First-principles data

[MACE-MPA-0 (machine-learned potential)] BaMgAg2Nb2O8 (P-3): min. optical phonon freq. at Γ (imag. as negative) = -44.34 cm^-1
[MN15] NbZrTi2O8 (P422) (remark: doubtful): calculated band-gap energy = 3.70 eV
[TM] HfZrAsP (P-6m2): mean density of states in a window of roughly ±0.2 eV centred on EF = 0.243 states/eV per atom
[r²SCAN+D3(BJ)] hexagonal Sb2Te (P-3m1), uniaxially strained by -1.5% along [11-20]: unit-cell edge length a = 4.306 Å, c-axis lattice parameter = 17.91 Å, D_calc = 6.495 g/cm³, ⟨dNN⟩ = 2.969 Å, minimum first-shell distance around Te = 2.992 Å, maximum first-shell bond length around tellurium = 3.163 Å [measured: unstrained Sb2Te (trigonal, P-3m1): a = 4.274, c = 17.652 Å]
[HSE06] Cu2Sc4AsPSe4 (C222) (remark: doubtful: it includes the strain energy of another functional's geometry): E_form = -1.17 eV/atom
[r2SCAN] Co2Pt2Ni3Al7 (P4/mmm), -1% isotropic strain within the (001) plane: mean density of states in a window of roughly ±0.4 eV centred on EF = 0.405 states/eV per atom
[LDA] TiTa2WS8 (P2/m): atomic volume = 17.4 Å3/atom
[PET-OMat-S (machine-learned potential)] Nb2Ru (P-3m1): Voigt–Reuss–Hill shear modulus = 83.18 GPa, polycrystalline Young's modulus (Hill) = 220.5 GPa, second-order elastic constant C11 = 314.5 GPa, second-order elastic constant C12 = 153.1 GPa, second-order elastic constant C13 = 162.9 GPa, second-order elastic constant C33 = 309.5 GPa
[PET-OMAD-S (machine-learned potential)] PbGe13Si2 (P3m1): E_form = 0.07 eV/atom
[r²SCAN+rVV10] Ti12CO3N2 (Cmm2), external pressure of 7.5 GPa: atomic volume = 11.9 Å3/atom
[r2SCAN] In5GaSb5As (P3m1), +1.5% isotropic strain within the (0001) plane: unit-cell edge length a = 4.606 Å, c-axis lattice parameter = 22.04 Å, D_calc = 5.444 g/cm³, ⟨dNN⟩ = 2.761 Å, minimum first-shell distance around As = 2.652 Å, maximum first-shell bond length around arsenic = 2.762 Å
[rVV10] HfTi2SnS8 (P3m1): atomic volume = 21.7 Å3/atom
[r2SCAN] TaMoCo5Pt (P1) (remark: doubtful): energy per atom referenced to the Amm2 atomic arrangement = 0.540 meV atom⁻¹
[r²SCAN+D3(BJ)] C4H2N10O7 (Pc), external pressure of 1.5 GPa (remark: doubtful): me* = 5.59 m₀
[r2SCAN] In2Se (C2/m), -1.2% biaxial strain in the (100) plane: mean density of states in a window of roughly ±0.2 eV centred on EF = 0.170 states/eV per atom
[PET-OMat-S (machine-learned potential)] TiPd2CoSi4 (Pm): min. optical phonon freq. at Γ (imag. as negative) = 84.96 cm^-1
[PBEsol] orthorhombic perovskite SrMoO3 (Imma), uniaxially strained by +1.5% along [001]: E_strain = 1.661 meV atom⁻¹, tension-positive uniaxial stress = 2.853 GPa
[MS1] VN4 (P-1) (remark: not the ground state; doubtful: it includes the strain energy of another functional's geometry): E_form = 0.24 eV/atom
[SevenNet-0 (machine-learned potential)] Pd3Co2AgIn2 (R3m): E_form = -0.06 eV/atom
[r2SCAN] wolframite-type GaTaO4: E_form = -2.71 eV/atom
[PBEsol] Co2In3 (P-3m1): min. optical phonon freq. at Γ (imag. as negative) = 115.2 cm^-1
[PBEsol+DMFT] Fe6Cu3PdNi2 (P4/mmm): largest lasting magnetic moment of any d shell in the paramagnetic regime = 2.347 μB, maximum equal-time d-shell moment = 2.635 μB
[r2SCAN] In2F3 (C2/m), -0.75% isotropic strain within the (001) plane: E_strain = 0.727 meV atom⁻¹, mean in-plane stress (negative in compression) = -0.543 GPa
[HSE06] CuMg3O4 (R-3m), in the unit cell of CdMg3O4: net spin moment = 0.12 μ_B/atom
[r²SCAN+D3(BJ)] Bi4S3 (R-3m): E_form = -0.31 eV/atom
[DD-r²SCANH] Ag2BiSbS2Cl4 (Amm2): calculated band-gap energy = 1.91 eV
[r2SCAN] In4GeS3 (I4/mmm): calculated band-gap energy = 0.00 eV
[PET-MAD-S 1.6 (machine-learned potential)] GaAl4N2P3 (R3m), +1.6% isotropic strain within the (10-10) plane: E_strain = 5.687 meV atom⁻¹, mean in-plane stress (negative in compression) = 3.450 GPa
[PBEsol] BiCoO3 (R3m): net spin moment = 0.28 μ_B/atom
[MACE-MPA-0 (machine-learned potential)] CdHgZn2S4 (I-42m) (remark: without LO-TO splitting): highest optical phonon frequency at Γ = 285 cm^-1
[PET-OMat-S (machine-learned potential)] YCrFeCoC (Pmmm): min. optical phonon freq. at Γ (imag. as negative) = 115.0 cm^-1
[r2SCAN] Bi4SnSe4 (C2/m): E_form = -0.23 eV/atom